DFT results

With LAK on r2SCAN geometries, we obtain for an H atom (neighbours Zn at 1.74 Å (which has 4 O), In at 2.15 Å (4 O), In at 2.21 Å (4 O); nearest O at 2.53 and 2.56 Å) at an O vacancy holding one H (charge +1; as H on metal; the missing O was bonded to 4 In and 1 Zn; nearest metals Zn at 2.1 Å, In at 2.3 Å, In at 2.3 Å, In at 2.5 Å and In at 2.7 Å) in amorphous In-Zn mixed oxide with a molar In-to-Zn ratio of 2:1 (remark: such values missed their lab check, which had only other elements; a learned potential made the glass) a quadrupole coupling C_Q of ²H of 0.022 MHz and a field-gradient asymmetry η of 0.69.

With LAK on r2SCAN geometries, we obtain for an H atom (of a hydroxyl; nearest O at 0.998 and 1.71 Å; its O has Zn at 2.00 Å (which has 4 O), Zn at 2.03 Å (3 O), Zn at 2.05 Å (4 O)) at interstitial H (charge -1; as a hydroxyl; nearest metals Zn at 2.4 Å, Zn at 2.4 Å, Zn at 2.4 Å, Zn at 2.7 Å and Ga at 2.9 Å) in amorphous Ga-Zn mixed oxide with a molar Ga-to-Zn ratio of 1:2 (remark: such values missed their lab check, which had only other elements; a learned potential made the glass; it may ionize in a larger cell; metals trap two of the electrons, and in HSE06 such forms are almost never as stable as charge +1; includes a lasting rearrangement of the glass) a quadrupole coupling C_Q of ²H of 0.195 MHz and a field-gradient asymmetry η of 0.03.

With DFT-r2SCAN, we obtain for an H atom (of a hydroxyl; nearest O at 0.979 and 2.02 Å; its O has In at 2.18 Å (which has 6 O), Ga at 2.24 Å (6 O), In at 2.25 Å (6 O)) at interstitial H (charge +1; as a hydroxyl; nearest metals Ga at 2.6 Å, In at 2.7 Å, In at 2.8 Å, In at 2.8 Å and Ga at 3.1 Å) in amorphous In-Ga mixed oxide with a molar In-to-Ga ratio of 2:1 (remark: such values missed their lab check, which had only other elements; a learned potential made the glass) a quadrupole coupling C_Q of ²H of 0.253 MHz and a field-gradient asymmetry η of 0.03.